{"compound": "gaseous ReOF2", "system": "name: difluorooxorhenium", "method": "r2SCAN-D4//ωB97X-D3(BJ)", "remark": "not checked against measurements", "vertical ionisation energy (VIE) [eV]": 9.52, "vertical electron affinity [eV]": 1.20}
{"compound": "gaseous c-Si5H10", "system": "name: cyclopentasilane", "method": "PBE0-D3(BJ)//ωB97X-D3(BJ)", "vertical ionisation energy (VIE) [eV]": 9.20, "adiabatic IP [eV]": 8.66}
{"compound": "gaseous SiH3(NEt2)", "system": "name: (diethylamino)silane", "method": "CCSD(T)//ωB97X-D3(BJ)", "remark": "not checked against measurements", "vertical ionisation energy (VIE) [eV]": 8.40, "adiabatic IP [eV]": 7.91}
{"compound": "gaseous La(NH2)", "system": "name: amidolanthanum", "method": "B2GP-PLYP-D3(BJ)//ωB97X-D3(BJ)", "remark": "not checked against measurements; not a one-electron transition, so may not be a spectrum's first strong band", "vertical ionisation energy (VIE) [eV]": 5.38}
{"compound": "gaseous Sn(NEtMe)2", "system": "name: bis(ethylmethylamido)tin", "method": "ωB97M-V//ωB97X-D3(BJ)", "remark": "not checked against measurements", "vertical ionisation energy (VIE) [eV]": 7.48, "adiabatic IP [eV]": 6.99, "vertical electron affinity [eV]": 0.10, "adiabatic electron affinity [eV]": 0.46, "vertical detachment energy of the anion [eV]": 0.73}
{"compound": "gaseous Ir(Me-amd)(C2H4)2", "system": "name: (N,N'-dimethylacetamidinato)bis(ethylene)iridium", "method": "ωB97M-V//ωB97X-D3(BJ)", "remark": "not checked against measurements", "vertical ionisation energy (VIE) [eV]": 6.88, "adiabatic IP [eV]": 6.57, "adiabatic electron affinity [eV]": 0.01}
{"compound": "gaseous MoO(NH2)", "system": "name: amidooxomolybdenum", "method": "r2SCAN-D4//ωB97X-D3(BJ)", "remark": "not checked against measurements", "vertical ionisation energy (VIE) [eV]": 7.82, "adiabatic IP [eV]": 7.72, "vertical electron affinity [eV]": 0.59, "adiabatic electron affinity [eV]": 0.65, "vertical detachment energy of the anion [eV]": 0.63}
{"compound": "gaseous GeF4(py)", "system": "name: tetrafluoro(pyridine)germanium", "method": "PBE0-D3(BJ)//ωB97X-D3(BJ)", "remark": "not checked against measurements", "vertical ionisation energy (VIE) [eV]": 10.80, "AIE (cation is a loosely bound fragment complex) [eV]": 9.59, "vertical electron affinity [eV]": 0.66, "adiabatic electron affinity [eV]": 1.39, "vertical detachment energy of the anion [eV]": 1.96}
{"compound": "gaseous SiMe(SH)", "system": "name: methyl(sulfanyl)silicon", "method": "r2SCAN-D4//ωB97X-D3(BJ)", "remark": "not checked against measurements", "vertical ionisation energy (VIE) [eV]": 8.39, "adiabatic IP [eV]": 7.97, "vertical electron affinity [eV]": 0.48, "adiabatic electron affinity [eV]": 0.72, "vertical detachment energy of the anion [eV]": 0.81}
{"compound": "gaseous C2N2", "system": "name: cyanogen", "method": "r2SCAN-D4//ωB97X-D3(BJ)", "remark": "this method's mean absolute error is over its lab check's limit", "vertical ionisation energy (VIE) [eV]": 13.17, "adiabatic electron affinity [eV]": 0.68}
{"compound": "gaseous CF3C≡CH", "system": "name: 3,3,3-trifluoropropyne", "method": "PBE0-D3(BJ)//ωB97X-D3(BJ)", "vertical ionisation energy (VIE) [eV]": 11.93, "adiabatic IP [eV]": 11.59}
{"compound": "gaseous SiCl3(NHtBu)", "system": "name: (tert-butylamino)trichlorosilane", "method": "r2SCAN-D4//ωB97X-D3(BJ)", "remark": "not checked against measurements", "vertical ionisation energy (VIE) [eV]": 9.05, "adiabatic IP [eV]": 8.58, "adiabatic electron affinity [eV]": 0.40, "vertical detachment energy of the anion [eV]": 2.45}
{"compound": "gaseous SnFBr2", "system": "name: dibromofluorotin", "method": "PBE0-D3(BJ)//ωB97X-D3(BJ)", "remark": "not checked against measurements", "vertical ionisation energy (VIE) [eV]": 9.52, "adiabatic IP [eV]": 8.70, "vertical electron affinity [eV]": 3.26, "adiabatic electron affinity [eV]": 3.94, "vertical detachment energy of the anion [eV]": 4.30}
{"compound": "gaseous B(CO)", "system": "name: carbonylboron", "method": "B2GP-PLYP-D3(BJ)//ωB97X-D3(BJ)", "remark": "not checked against measurements", "vertical ionisation energy (VIE) [eV]": 9.68, "adiabatic IP [eV]": 8.63, "vertical electron affinity [eV]": 1.57, "adiabatic electron affinity [eV]": 1.71, "vertical detachment energy of the anion [eV]": 1.78}
{"compound": "gaseous BMe2(StBu)", "system": "name: (tert-butanethiolato)dimethylborane", "method": "PBE0-D3(BJ)//ωB97X-D3(BJ)", "remark": "not checked against measurements", "vertical ionisation energy (VIE) [eV]": 9.00, "adiabatic IP [eV]": 8.41}
{"compound": "gaseous Co(MeCp)", "system": "name: (methylcyclopentadienyl)cobalt", "method": "r2SCAN-D4//ωB97X-D3(BJ)", "vertical ionisation energy (VIE) [eV]": 6.51, "adiabatic IP [eV]": 6.50}
{"compound": "gaseous AlCl2(NC4H8)", "system": "name: dichloro(pyrrolidino)aluminium", "method": "CCSD(T)//ωB97X-D3(BJ)", "vertical ionisation energy (VIE) [eV]": 8.87}
{"compound": "gaseous SeCl2", "system": "name: selenium dichloride", "method": "ωB97M-V//ωB97X-D3(BJ)", "remark": "not checked against measurements", "vertical ionisation energy (VIE) [eV]": 9.35, "adiabatic IP [eV]": 9.24, "vertical electron affinity [eV]": 0.66, "vertical detachment energy of the anion [eV]": 3.83}
{"compound": "gaseous BHCl", "system": "name: chlorohydridoboron", "method": "r2SCAN-D4//ωB97X-D3(BJ)", "remark": "not checked against measurements", "vertical ionisation energy (VIE) [eV]": 8.89, "vertical electron affinity [eV]": 0.21, "adiabatic electron affinity [eV]": 0.44, "vertical detachment energy of the anion [eV]": 0.98}
{"compound": "gaseous Mo(O)Me", "system": "name: methyloxomolybdenum", "method": "r2SCAN-D4//ωB97X-D3(BJ)", "remark": "not checked against measurements", "vertical ionisation energy (VIE) [eV]": 7.80, "adiabatic IP [eV]": 7.59, "vertical electron affinity [eV]": 0.82}
{"compound": "gaseous CHF2CHF", "system": "name: 1,2,2-trifluoroethyl radical", "method": "ωB97M-V//ωB97X-D3(BJ)", "remark": "not checked against measurements", "vertical ionisation energy (VIE) [eV]": 9.83, "vertical electron affinity [eV]": 0.40, "EA (adiabatic, anion made up of loosely associated fragments) [eV]": 1.87, "anion vertical detachment energy (anion consists of loosely bound fragments) [eV]": 4.50}
{"compound": "gaseous NbBr2", "system": "name: niobium dibromide", "method": "ωB97M-V//ωB97X-D3(BJ)", "remark": "not checked against measurements", "vertical ionisation energy (VIE) [eV]": 8.17, "adiabatic IP [eV]": 7.92, "vertical electron affinity [eV]": 1.40}
{"compound": "gaseous AlClI", "system": "name: chloroiodoaluminium", "method": "B2GP-PLYP-D3(BJ)//ωB97X-D3(BJ)", "remark": "not checked against measurements", "vertical ionisation energy (VIE) [eV]": 8.28, "vertical electron affinity [eV]": 1.81, "adiabatic electron affinity [eV]": 2.42, "vertical detachment energy of the anion [eV]": 2.86}
{"compound": "gaseous Ta(NtBu)Cl", "system": "name: (tert-butylimido)chlorotantalum", "method": "B2GP-PLYP-D3(BJ)//ωB97X-D3(BJ)", "remark": "not checked against measurements", "vertical ionisation energy (VIE) [eV]": 6.97, "adiabatic IP [eV]": 6.74, "vertical electron affinity [eV]": 1.31, "adiabatic electron affinity [eV]": 1.70, "vertical detachment energy of the anion [eV]": 1.93}
{"compound": "gaseous SiH(OH)2", "system": "name: hydridodihydroxosilicon", "method": "r2SCAN-D4//ωB97X-D3(BJ)", "remark": "not checked against measurements", "vertical ionisation energy (VIE) [eV]": 8.19, "adiabatic IP [eV]": 6.99, "vertical electron affinity [eV]": 0.26, "adiabatic electron affinity [eV]": 0.92, "vertical detachment energy of the anion [eV]": 1.64}
{"compound": "gaseous InBr3(CO)", "system": "name: tribromo(carbonyl)indium", "method": "ωB97M-V//ωB97X-D3(BJ)", "remark": "not checked against measurements", "vertical ionisation energy (VIE) [eV]": 10.59, "adiabatic IP [eV]": 9.87, "vertical electron affinity [eV]": 0.76, "EA (adiabatic, anion made up of loosely associated fragments) [eV]": 2.23, "anion vertical detachment energy (anion consists of loosely bound fragments) [eV]": 3.42}
{"compound": "gaseous BaF2", "system": "name: barium difluoride", "method": "B2GP-PLYP-D3(BJ)//ωB97X-D3(BJ)", "remark": "not checked against measurements", "vertical ionisation energy (VIE) [eV]": 11.04, "adiabatic IP [eV]": 10.24, "vertical electron affinity [eV]": 0.49, "adiabatic electron affinity [eV]": 0.56, "vertical detachment energy of the anion [eV]": 0.61}
{"compound": "gaseous YCl3(CO)", "system": "name: carbonyltrichloroyttrium", "method": "r2SCAN-D4//ωB97X-D3(BJ)", "remark": "not checked against measurements", "vertical ionisation energy (VIE) [eV]": 10.43, "adiabatic IP [eV]": 10.15, "vertical electron affinity [eV]": 1.12, "adiabatic electron affinity [eV]": 2.06, "vertical detachment energy of the anion [eV]": 2.74}
{"compound": "gaseous CHBr2", "system": "name: dibromomethyl radical", "method": "PBE0-D3(BJ)//ωB97X-D3(BJ)", "remark": "not checked against measurements", "vertical ionisation energy (VIE) [eV]": 8.37, "vertical electron affinity [eV]": 0.52, "adiabatic electron affinity [eV]": 1.53, "vertical detachment energy of the anion [eV]": 2.57}
{"compound": "gaseous Te(OEt)2", "system": "name: diethoxotellurium", "method": "r2SCAN-D4//ωB97X-D3(BJ)", "remark": "not checked against measurements", "vertical ionisation energy (VIE) [eV]": 7.93, "adiabatic IP [eV]": 7.54, "adiabatic electron affinity [eV]": 1.35, "vertical detachment energy of the anion [eV]": 2.61}
{"compound": "gaseous Ru(EtCp)Et", "system": "name: ethyl(ethylcyclopentadienyl)ruthenium", "method": "r2SCAN-D4//ωB97X-D3(BJ)", "remark": "not checked against measurements", "vertical ionisation energy (VIE) [eV]": 6.57, "adiabatic IP [eV]": 6.26, "vertical electron affinity [eV]": 0.22, "adiabatic electron affinity [eV]": 0.49, "vertical detachment energy of the anion [eV]": 0.65}
{"compound": "gaseous TiCl3I", "system": "name: trichloroiodotitanium", "method": "ωB97M-V//ωB97X-D3(BJ)", "vertical ionisation energy (VIE) [eV]": 10.02}